| Crystal | Theory | Remark | Result |
|---|---|---|---|
| C2/m TaSb2(001) on F-43m ZnSe(100) | r2SCAN+rVV10 | - | minimum atom–atom distance between film and substrate 2.60 Å; interface dipole Δ -0.45 eV |
| a-Al2O3/Al3Ta interface | DFT (r2SCAN) | a learned potential made the glass | electrode work function (WF) after interface cleavage 4.211 eV; ideal work of separation with unrelaxed surfaces 1.604 J/m^2 |
| tetragonal ZnSnP2(110) on tetragonal AlInAs2(112) [zincblende (110)], fit 4 | r2SCAN+rVV10 | not checked against measurements | valence band discontinuity ΔE_v (positive if higher in ZnSnP2) -0.11 eV; conduction band discontinuity ΔE_c (positive if higher in ZnSnP2) 0.05 eV |
| tetragonal ZrS(001)/trigonal Li2ZrF6(20-21) | r2SCAN+rVV10 with HSE06 band edges | this method failed a lab check: a barrier's change between two metals on one substrate | Schottky barrier Φ_n 0.93 eV; Schottky barrier Φ_p 8.05 eV |
| F-43m ZnSe(111)A on R3m InSe(0001) | r2SCAN+rVV10 | - | work of separation W_sep 0.36 J/m^2; minimum atom–atom distance between film and substrate 2.93 Å; interface dipole Δ 0.49 eV |
| ZrVSi on GaN(0001) | r2SCAN with HSE06 band edges | this method failed its lab check | Schottky barrier Φ_n 0.35 eV; Schottky barrier Φ_p 2.81 eV |
| hexagonal LaZn5(0001)/fcc Pt(111) junction | r2SCAN+rVV10 | - | work of separation W_sep 4.44 J/m^2; minimum atom–atom distance between film and substrate 2.54 Å; CPD -1.40 eV |
| a-HfO2/crystalline AlMo interface, with 4.5 interfacial O atoms per nm² | DFT (r2SCAN) | a learned potential made the glass; this method failed its lab check | effective work function of the metal on the dielectric 3.812 eV |